First-principles data

With DFT-r2SCAN, we obtain for Ti6MnGe2 in P-62m a reflectivity at 450 nm of 47 %, a reflectivity at 550 nm of 48 %, a reflectivity at 633 nm of 54 % and a reflectivity at 650 nm of 54 %.
With DFT-r2SCAN, we obtain for CS3Ti3 in P21/m a reflectivity at 450 nm of 31 %, a reflectivity at 550 nm of 38 %, a reflectivity at 633 nm of 42 % and a reflectivity at 650 nm of 42 %.
Calculations on Al4Au3PdSr2 in P-4m2 with DFT-r2SCAN yield a reflectivity at 450 nm of 63 %, a reflectivity at 550 nm of 66 %, a reflectivity at 633 nm of 65 % and a reflectivity at 650 nm of 65 %.
With DFT-r2SCAN, we obtain for Ba2Mg12Zn5 in R-3m a reflectivity at 450 nm of 75 %, a reflectivity at 550 nm of 75 %, a reflectivity at 633 nm of 76 % and a reflectivity at 650 nm of 76 %.
With DFT-r2SCAN, we obtain for Au5InGa in P4/mmm a reflectivity at 450 nm of 63 %, a reflectivity at 550 nm of 78 %, a reflectivity at 633 nm of 80 % and a reflectivity at 650 nm of 80 %.
Calculations on Fe3NPd in Pm-3m with DFT-r2SCAN yield a reflectivity at 450 nm of 50 %, a reflectivity at 550 nm of 47 %, a reflectivity at 633 nm of 46 % and a reflectivity at 650 nm of 48 %.
With DFT-r2SCAN, we obtain for ordered Ta0.5Nb0.5Zn in P4/mmm a reflectivity at 450 nm of 52 %, a reflectivity at 550 nm of 46 %, a reflectivity at 633 nm of 48 % and a reflectivity at 650 nm of 49 %.
With DFT-r2SCAN, we obtain for Ta6Cr7 in R-3m a reflectivity at 450 nm of 63 %, a reflectivity at 550 nm of 63 %, a reflectivity at 633 nm of 62 % and a reflectivity at 650 nm of 62 %.
With DFT-r2SCAN, we obtain for BRh2Zn in R3m a reflectivity at 450 nm of 45 %, a reflectivity at 550 nm of 46 %, a reflectivity at 633 nm of 46 % and a reflectivity at 650 nm of 47 %.
Calculations on Ca3CuGe3 in C2/m with DFT-r2SCAN yield a reflectivity at 450 nm of 47 %, a reflectivity at 550 nm of 45 %, a reflectivity at 633 nm of 41 % and a reflectivity at 650 nm of 40 %.
Calculations on KPaS2 in R-3m with r²SCAN+rVV10 yield a reflectivity at 450 nm of 12 %, a reflectivity at 550 nm of 17 %, a reflectivity at 633 nm of 31 % and a reflectivity at 650 nm of 32 %.
With r²SCAN+rVV10, we obtain for CsPd2Cl8 in P2/m a reflectivity at 450 nm of 30 %, a reflectivity at 550 nm of 36 %, a reflectivity at 633 nm of 34 % and a reflectivity at 650 nm of 34 %.